1. Pd-Hg compound Pd5Hg in C2/m: PET-OMat-S (machine-learned potential) lowest ω_opt(Γ) (< 0 if imaginary) 77.82 cm^-1
2. MgHgZnS3 (magnesium mercury zinc sulfide) in P3m1: PET-OMAD-S+D3(BJ) (machine-learned potential) C44 16.55 GPa, ν_H 0.369, polycrystalline longitudinal sound velocity 4.313 km s⁻¹, polycrystalline transverse sound velocity 1.965 km s⁻¹, θ_D from elastic constants 236.8 K
3. PdSi2 (palladium silicide) in I4/mmm: OFR2 formation energy per atom 0.08 eV atom⁻¹
4. Ga2B3NSb4 in R3m: MACE-MPA-0 (machine-learned potential) (remark: without LO-TO splitting) highest Γ-point phonon frequency 991 cm^-1
5. Na2CN2 in C2/m, -1% biaxial strain in the (001) plane: TASK conduction-band effective mass 0.64 m_e
6. Ba4RhP (barium rhodium phosphide) in C2/m, +0.8% biaxial strain in the (001) plane: r2SCAN meta-GGA length of lattice vector a 16.20 Å, lattice parameter b 4.619 Å, unit cell dimension c 7.944 Å, ρ_calc 3.874 g/cm^3, average nearest-neighbor distance ⟨d_NN⟩ 3.080 Å, smallest first-neighbour distance of phosphorus 3.137 Å
7. La2Au6Al in P-3m1: HSE06 hybrid DFT atomic volume 21.8 Å3/atom
8. Ir-Pt compound IrPt in I41/amd: MS-B86bl formation energy per atom 0.07 eV atom⁻¹
9. MgVO3 (magnesium vanadium oxide) in Cmcm, -3% biaxial strain in the (010) plane: r2SCAN meta-GGA maximum distance from O to its first-shell neighbors 2.012 Å, ε_⊥ (normal to the (010) plane) 2.532 %
10. V-W-Zn compound VWZn in P3m1: DFT-LDA computed band gap 0.00 eV
11. MgHf2B6 in P6/mmm, on the lattice of MgNb2B6: r2SCAN meta-GGA density of states N(E) averaged over approximately E_F ± 0.2 eV 0.142 states/eV per atom
12. ordered AlP0.75As0.25 in R3m: DFT (PBEsol) polycrystalline transverse sound velocity 4.024 km s⁻¹, θ_D from elastic constants 483.3 K